DFT results

[r²SCAN] GaAlO3 (gallium aluminum oxide) in R3c: volume per atom = 9.0 Å³ per atom